Simulation summary

PBE0-D3(BJ) run on gas-phase reaction ZnH(NiPr2) → ZnH(NHiPr) + propene finished: imaginary frequency of the transition state (absolute value) = 959 1/cm, transition-state C-H bond length (bond being broken) = 1.719 Å, transition-state N-C bond length (bond being broken) = 1.550 Å, forming N-H bond length in the transition state = 1.144 Å
PBE0-D3(BJ) run on the gas-phase reaction CH3CH(CH3)NHCCH → CH3CHCH2 + CHCNH2 finished: magnitude of the imaginary frequency at the transition state = 1647 1/cm, breaking C-H bond distance at the TS = 1.282 Å, breaking C-N bond distance at the TS = 2.282 Å, N-H bond length in the transition state (forming bond) = 1.48 Å
PBE0-D3(BJ) run on gas-phase reaction AlEt2Cl + H2O → AlEtCl(OH) + C2H6 finished: imaginary frequency of the transition state (absolute value) = 1220 1/cm, transition-state O-H bond length (bond being broken) = 1.180 Å, transition-state Al-C bond length (bond being broken) = 2.112 Å, forming C-H bond length in the transition state = 1.502 Å, forming Al-O bond length in the transition state = 1.874 Å
PBE0-D3(BJ) run on gas-phase reaction Ta(NEt)(OtBu)3 → Ta(NEt)(OH)(OtBu)2 + Me2C=CH2 finished: imaginary frequency of the transition state (absolute value) = 1365 1/cm, transition-state C-H bond length (bond being broken) = 1.237 Å, transition-state O-C bond length (bond being broken) = 2.263 Å, forming O-H bond length in the transition state = 1.463 Å
PBE0-D3(BJ) run on gas-phase reaction Ga(OtBu)3 + H2O → Ga(OH)(OtBu)2 + tBuOH finished: imaginary frequency of the transition state (absolute value) = 1022 1/cm, transition-state O-H bond length (bond being broken) = 1.213 Å, transition-state Ga-O bond length (bond being broken) = 1.933 Å, forming O-H bond length in the transition state = 1.229 Å, forming Ga-O bond length in the transition state = 1.964 Å
PBE0-D3(BJ) run on gas-phase reaction Bi(OtBu)3 + HF → BiF(OtBu)2 + tBuOH finished: imaginary frequency of the transition state (absolute value) = 214 1/cm, transition-state F-H bond length (bond being broken) = 1.215 Å, transition-state Bi-O bond length (bond being broken) = 2.243 Å, forming O-H bond length in the transition state = 1.130 Å, forming Bi-F bond length in the transition state = 2.541 Å
PBE0-D3(BJ) run on gas-phase reaction Zr(NMe2)4 + H2O → Zr(NMe2)3(OH) + HNMe2 finished: imaginary frequency of the transition state (absolute value) = 294 1/cm, transition-state O-H bond length (bond being broken) = 1.083 Å, transition-state Zr-N bond length (bond being broken) = 2.226 Å, forming N-H bond length in the transition state = 1.475 Å, forming Zr-O bond length in the transition state = 2.382 Å
PBE0-D3(BJ) run on gas-phase reaction PH2(OSiMe3) → PH + SiMe3(OH) finished: imaginary frequency of the transition state (absolute value) = 1473 1/cm, transition-state P-H bond length (bond being broken) = 1.617 Å, transition-state P-O bond length (bond being broken) = 1.907 Å, forming O-H bond length in the transition state = 1.172 Å
PBE0-D3(BJ) run on the gas-phase reaction Si(nPr)(OMe)3 + H2O → Si(OH)(OMe)3 + C3H8 finished: imaginary frequency of the transition state (absolute value) = 1236 1/cm, transition-state O-H bond length (bond being broken) = 1.251 Å, transition-state Si-C bond length (bond being broken) = 2.173 Å, forming C-H bond length in the transition state = 1.353 Å, forming Si-O bond length in the transition state = 1.871 Å
PBE0-D3(BJ) run on gas-phase reaction Zn(NEtMe)2 + H2O → Zn(NEtMe)(OH) + HNEtMe finished: imaginary frequency of the transition state (absolute value) = 922 1/cm, transition-state O-H bond length (bond being broken) = 1.165 Å, transition-state Zn-N bond length (bond being broken) = 1.946 Å, forming N-H bond length in the transition state = 1.361 Å, forming Zn-O bond length in the transition state = 2.096 Å
PBE0-D3(BJ) run on gas-phase reaction Bi(NEt2)3 → BiH(NEt2)2 + EtN=CHMe finished: imaginary frequency of the transition state (absolute value) = 831 1/cm, transition-state C-H bond length (bond being broken) = 1.624 Å, transition-state Bi-N bond length (bond being broken) = 2.579 Å, forming Bi-H bond length in the transition state = 2.069 Å
PBE0-D3(BJ) run on gas-phase reaction WO2HF → WO2 + HF finished: imaginary frequency of the transition state (absolute value) = 442 1/cm, transition-state W-H bond length (bond being broken) = 2.094 Å, transition-state W-F bond length (bond being broken) = 2.134 Å, forming F-H bond length in the transition state = 1.030 Å
PBE0-D3(BJ) run on the gas-phase reaction Zr(OMe)3(OtBu) → Zr(OH)(OMe)3 + Me2C=CH2 finished: imaginary frequency of the transition state (absolute value) = 1477 1/cm, transition-state C-H bond length (bond being broken) = 1.245 Å, transition-state O-C bond length (bond being broken) = 2.180 Å, forming O-H bond length in the transition state = 1.438 Å
PBE0-D3(BJ) run on gas-phase reaction SiH3(tBu) → SiH2 + isobutane finished: imaginary frequency of the transition state (absolute value) = 1056 1/cm, transition-state Si-H bond length (bond being broken) = 1.489 Å, transition-state Si-C bond length (bond being broken) = 2.375 Å, forming C-H bond length in the transition state = 1.607 Å
PBE0-D3(BJ) run on gas-phase reaction Ge(NEt2)4 + NH3 → Ge(NH2)(NEt2)3 + HNEt2 finished: imaginary frequency of the transition state (absolute value) = 1148 1/cm, transition-state N-H bond length (bond being broken) = 1.349 Å, transition-state Ge-N bond length (bond being broken) = 2.031 Å, forming N-H bond length in the transition state = 1.216 Å, forming Ge-N bond length in the transition state = 2.209 Å
PBE0-D3(BJ) run on gas-phase reaction Sb(NiPr2)3 → Sb(NHiPr)(NiPr2)2 + propene finished: imaginary frequency of the transition state (absolute value) = 966 1/cm, transition-state C-H bond length (bond being broken) = 1.690 Å, transition-state N-C bond length (bond being broken) = 1.561 Å, forming N-H bond length in the transition state = 1.138 Å
PBE0-D3(BJ) run on gas-phase reaction GeH3(OiPr) → GeH4 + Me2CO finished: imaginary frequency of the transition state (absolute value) = 832 1/cm, transition-state C-H bond length (bond being broken) = 1.372 Å, transition-state Ge-O bond length (bond being broken) = 2.157 Å, forming Ge-H bond length in the transition state = 1.714 Å
PBE0-D3(BJ) run on gas-phase reaction La(iPrCp)3 + HF → La(iPrCp)2F + iPrCpH finished: imaginary frequency of the transition state (absolute value) = 971 1/cm, transition-state F-H bond length (bond being broken) = 1.193 Å, transition-state La-C bond length (bond being broken) = 3.091 Å, forming C-H bond length in the transition state = 1.378 Å, forming La-F bond length in the transition state = 2.413 Å
PBE0-D3(BJ) run on gas-phase reaction Si(OH)(OtBu)3 + HF → SiF(OH)(OtBu)2 + tBuOH finished: imaginary frequency of the transition state (absolute value) = 301 1/cm, transition-state F-H bond length (bond being broken) = 1.357 Å, transition-state Si-O bond length (bond being broken) = 1.775 Å, forming O-H bond length in the transition state = 1.046 Å, forming Si-F bond length in the transition state = 2.102 Å
PBE0-D3(BJ) run on the gas-phase reaction Si(NHtBu)(NMe2)3 → Si(NH2)(NMe2)3 + Me2C=CH2 finished: imaginary frequency of the transition state (absolute value) = 950 1/cm, transition-state C-H bond length (bond being broken) = 1.720 Å, transition-state N-C bond length (bond being broken) = 1.639 Å, forming N-H bond length in the transition state = 1.123 Å
PBE0-D3(BJ) run on gas-phase reaction Al(C2H5)2I → AlH(C2H5)I + C2H4 finished: magnitude of the imaginary frequency at the transition state = 645 1/cm, breaking C-H bond distance at the TS = 1.744 Å, breaking Al-C bond distance at the TS = 2.125 Å, Al-H bond length in the transition state (forming bond) = 1.658 Å
ωB97M-V run on gas-phase reaction BiI3 + H2O → BiI2(OH) + HI finished: imaginary frequency of the transition state (absolute value) = 484 1/cm, transition-state O-H bond length (bond being broken) = 1.460 Å, transition-state Bi-I bond length (bond being broken) = 3.562 Å, forming I-H bond length in the transition state = 1.738 Å, forming Bi-O bond length in the transition state = 2.117 Å
PBE0-D3(BJ) run on gas-phase reaction GaEt3 + H2S → GaEt2(SH) + C2H6 finished: imaginary frequency of the transition state (absolute value) = 1038 1/cm, transition-state S-H bond length (bond being broken) = 1.589 Å, transition-state Ga-C bond length (bond being broken) = 2.155 Å, forming C-H bond length in the transition state = 1.549 Å, forming Ga-S bond length in the transition state = 2.529 Å
PBE0-D3(BJ) run on gas-phase reaction Ni(Me-amd)2 + H2O → Ni(OH)(Me-amd) + HMe-amd, Me-amd: N,N'-dimethylacetamidinato finished: imaginary frequency of the transition state (absolute value) = 130 1/cm, transition-state O-H bond length (bond being broken) = 1.000 Å, transition-state Ni-N bond length (bond being broken) = 2.380 Å, forming N-H bond length in the transition state = 1.714 Å, forming Ni-O bond length in the transition state = 2.237 Å
PBE0-D3(BJ) run on the gas-phase reaction Y(iPr-fmd)3 + NH3 → Y(NH2)(iPr-fmd)2 + HiPr-fmd, iPr-fmd: N,N'-diisopropylformamidinato finished: imaginary frequency of the transition state (absolute value) = 872 1/cm, transition-state N-H bond length (bond being broken) = 1.366 Å, transition-state Y-N bond length (bond being broken) = 3.509 Å, forming N-H bond length in the transition state = 1.221 Å, forming Y-N bond length in the transition state = 2.329 Å
PBE0-D3(BJ) run on the gas-phase reaction V(OEt)4 → V(OH)(OEt)3 + C2H4 finished: imaginary frequency of the transition state (absolute value) = 1797 1/cm, transition-state C-H bond length (bond being broken) = 1.324 Å, transition-state O-C bond length (bond being broken) = 2.016 Å, forming O-H bond length in the transition state = 1.342 Å
PBE0-D3(BJ) run on gas-phase reaction PdCp(allyl) + H2O → PdCp(OH) + propene finished: imaginary frequency of the transition state (absolute value) = 1255 1/cm, transition-state O-H bond length (bond being broken) = 1.267 Å, transition-state Pd-C bond length (bond being broken) = 3.281 Å, forming C-H bond length in the transition state = 1.333 Å, forming Pd-O bond length in the transition state = 2.049 Å
PBE0-D3(BJ) run on gas-phase reaction HfCl3(NEt2) → HfHCl3 + EtN=CHMe finished: imaginary frequency of the transition state (absolute value) = 229 1/cm, transition-state C-H bond length (bond being broken) = 1.859 Å, transition-state Hf-N bond length (bond being broken) = 2.259 Å, forming Hf-H bond length in the transition state = 1.881 Å
PBE0-D3(BJ) run on gas-phase reaction AlCl2(NHEt) → AlHCl2 + HN=CHMe finished: imaginary frequency of the transition state (absolute value) = 557 1/cm, transition-state C-H bond length (bond being broken) = 1.763 Å, transition-state Al-N bond length (bond being broken) = 1.909 Å, forming Al-H bond length in the transition state = 1.682 Å
PBE0-D3(BJ) run on gas-phase reaction CrO2(NMe2)2 → CrO2H(NMe2) + MeN=CH2 finished: imaginary frequency of the transition state (absolute value) = 266 1/cm, transition-state C-H bond length (bond being broken) = 1.727 Å, transition-state Cr-N bond length (bond being broken) = 2.239 Å, forming Cr-H bond length in the transition state = 1.615 Å
PBE0-D3(BJ) run on gas-phase reaction TiH(OtBu)3 → Ti(OtBu)2 + tBuOH finished: imaginary frequency of the transition state (absolute value) = 1169 1/cm, transition-state Ti-H bond length (bond being broken) = 1.865 Å, transition-state Ti-O bond length (bond being broken) = 1.937 Å, forming O-H bond length in the transition state = 1.180 Å
PBE0-D3(BJ) run on gas-phase reaction Sn(OtBu)4 + H2S → Sn(OtBu)3(SH) + tBuOH finished: imaginary frequency of the transition state (absolute value) = 624 1/cm, transition-state S-H bond length (bond being broken) = 1.517 Å, transition-state Sn-O bond length (bond being broken) = 2.042 Å, forming O-H bond length in the transition state = 1.338 Å, forming Sn-S bond length in the transition state = 2.869 Å